When the (10-10) surface of Y2RhGa3 (P63/mmc) (9.4 Å film) is calculated with r2SCAN+rVV10, the work function is 3.1 eV.